| crystal | system | method | remark | result |
|---|---|---|---|---|
| β-Si3N4(0001) with 6.0 NH2 and 6.0 NH per nm² | etch step (*N)SiF3 + SF4(g) → *N(SF3) + SiF4(g) (SF4 breaking the last Si-N back bond; once the site has reacted with 2 HF; the site also has a dative bond), 1.50 nm² cell | HSE06-D3(BJ)//r2SCAN+rVV10 | other bonds change too; the reference surface relaxed to a lower form | theoretical HOMO–LUMO gap of the thin slab after the step (including surface states, any gaseous product removed) 3.41 eV; E_HOMO of the reacted slab (E_vac = 0, any gas product removed) -5.61 eV; vacuum-referenced energy of the slab's lowest unoccupied state after reaction and desorption of any volatile product -2.21 eV |
| Si(110), with one H on each top Si atom | etch step (*Si)(*SiH)2Si• + CH3F(g) → (*Si)(*SiH)2SiF + CH3(g) (the dangling bond taking F from CH3F), 1.25 nm² cell | HSE06-D3(BJ)//r2SCAN+rVV10 | its k-points omit Γ, so the gap may be too wide | theoretical electronic gap of the starting thin slab model, counting surface states 1.57 eV; HOMO level of the slab before the etch step (E_vac = 0) -5.28 eV; vacuum-aligned LUMO level of the starting slab -3.71 eV; theoretical electronic gap of the thin slab model at the TS geometry, counting surface states 1.12 eV; theoretical HOMO–LUMO gap of the thin slab after the step (including surface states, any gaseous product removed) 2.51 eV; E_HOMO of the reacted slab (E_vac = 0, any gas product removed) -5.69 eV |
| Ge(111):H (1 H per top Ge) | etch step (*Ge)GeBr3 → *GeBr + GeBr2(g) (GeBr2 leaving), simulation box with 1.25 nm² in-plane area | r2SCAN+rVV10 | its k-points omit Γ, so the gap may be too wide | theoretical electronic gap of the starting thin slab model, counting surface states 1.49 eV; theoretical electronic gap of the thin slab model at the TS geometry, counting surface states 0.85 eV; theoretical HOMO–LUMO gap of the thin slab after the step (including surface states, any gaseous product removed) 1.49 eV |
| (101) surface of α-cristobalite SiO2 with 4.9 Q³ silanols per nm² | reaction Al-O-H* + Zr(NMe2)4 → Al-O-Zr(NMe2)3* + HNMe2 (next cycle's ligand exchange; following O-H* + AlMe3 → O-AlMe2* + CH4 and then O-AlMe2* + H2O → O-AlMe(OH)* + CH4 and then O-AlMe(OH)* + H2O → O-Al(OH)2* + CH4; the grafted Al is bonded to one O and one OH of the surface), simulation box cross-sectional area: 1.63 nm2 | HSE06-D3(BJ)//r2SCAN+rVV10 | the starting surface has a lower form | theoretical E_gap (thin slab, incl. surface states, before reaction) 7.22 eV; E_HOMO (slab, vs. vacuum, before reaction) -8.48 eV; E_LUMO − E_vac of the slab before reaction -1.26 eV |
| otherwise H-covered 4H-SiC(000-1) | reaction F* + H* → HF(g) (recombinative desorption) at two neighbouring top atoms (C-F and C-H), 0.98 nm² cell | HSE06-D3(BJ)//r2SCAN+rVV10 | its electronic state is in doubt; its k-points omit Γ, so the gap may be too wide | theoretical E_gap (thin slab, incl. surface states, TS) 0.86 eV |
| bare amorphous Al2O3 | etch step (*Br)(*O)(*OH)2AlBr2 → the surface without it + AlBr3(g) (AlBr3 leaving; once the site has reacted with 3 HBr), at the Al that starts bonded to O at 1.86, O at 1.92, O at 1.96, Br at 2.42, Br at 2.60 and Br at 2.65 Å, whose 1.92 Å bond breaks, whose 1.86 Å bond breaks, whose 1.96 Å bond breaks, 1.11 nm² cell | HSE06-D3(BJ)//r2SCAN+rVV10 | one patch of a glass that a learned potential made; the saddle covers only part of the step; the saddle may be that of another motion | theoretical electronic gap of the thin slab model at the TS geometry, counting surface states 4.84 eV |
| Si0.5Ge0.5(100)-(2×1), with one Cl on each dimer atom | etch step H(g) → H (on the site's neighbour Ge), with the surface's Si-Ge parted (the first reaction of H• near the Si-Ge back bond of (*Ge)2SiCl2; once the site has reacted with 1 Cl2), near the site: one Ge that starts bonded to Si at 2.37, Si at 2.39, Si at 2.42 and Ge at 2.47 Å, 1.22 nm² cell | HSE06-D3(BJ)//r2SCAN+rVV10 | includes the strain of a crowded layer; its k-points omit Γ, so the gap may be too wide; one random arrangement of the alloy | theoretical electronic gap of the starting thin slab model, counting surface states 1.89 eV; HOMO level of the slab before the etch step (E_vac = 0) -6.58 eV; vacuum-aligned LUMO level of the starting slab -4.69 eV; theoretical E_g of the thin slab with adsorbed products, surface states included 1.18 eV |
| AlN(0001)-2x2 (clean, with Al adatoms) | reaction NH2N(CH3)2(g) → NH2* + N(CH3)2* (dissociative adsorption; NH2 goes to the Al rest atom and N(CH3)2 to the Al adatom) at an adatom and the nearest rest atom (bare Al and bare Al), simulation box cross-sectional area: 1.00 nm2 | HSE06-D3(BJ)//r2SCAN+rVV10 | its k-points omit Γ, so the gap may be too wide | theoretical E_gap (thin slab, incl. surface states, before reaction) 1.88 eV; E_HOMO (slab, vs. vacuum, before reaction) -4.66 eV; E_LUMO − E_vac of the slab before reaction -2.78 eV; theoretical E_gap (thin slab, incl. surface states, TS) 0.76 eV; theoretical thin-slab E_g including surface states in the adsorbed-product state 1.31 eV |
| clean monoclinic ZrO2(-111) | reaction GaMe3 → GaMe2* + Me* (dissociative adsorption), simulation box cross-sectional area: 1.33 nm2 | HSE06-D3(BJ)//r2SCAN+rVV10 | - | theoretical E_gap (thin slab, incl. surface states, before reaction) 5.25 eV; E_HOMO (slab, vs. vacuum, before reaction) -7.57 eV; E_LUMO − E_vac of the slab before reaction -2.32 eV; theoretical thin-slab E_g including surface states in the adsorbed-product state 3.73 eV |
| rutile-structured SnO2 (110) surface without adsorbates | etch step ClF3(g) → ClF2 (on 1 O) + F (on 1 Sn) (ClF3 breaking its Cl-F bond), simulation box with 1.29 nm² in-plane area | HSE06-D3(BJ)//r2SCAN+rVV10 | sensitive to the slab's thickness | theoretical electronic gap of the starting thin slab model, counting surface states 2.37 eV; HOMO level of the slab before the etch step (E_vac = 0) -8.66 eV; vacuum-aligned LUMO level of the starting slab -6.29 eV; theoretical E_g of the thin slab with adsorbed products, surface states included 2.41 eV |
| amorphous Si2N2O terminated with 1.7 NH2, 3.4 OH and 3.4 NH groups per nm² | etch step (*NH)(*O)SiF2 + HF(g) → (*O)SiF3···*NH2 (HF adding across the Si-N back bond, with a neighbouring group of the surface as the proton's relay; once the site has reacted with 1 HF), reactant geometry at the Si center: r(Si-F) = 1.58, 1.60 Å, r(Si-O) = 1.62 Å, r(Si-N) = 1.68 Å, in-plane cell area 1.18 nm² | HSE06-D3(BJ)//r2SCAN+rVV10 | its edge-sharing tetrahedra may be unusually reactive; one patch of a glass that a learned potential made; one site of one small amorphous model; the product has a lower form; the surface is metastable, as it has a lower form | theoretical E_g of the thin slab with adsorbed products, surface states included 5.28 eV |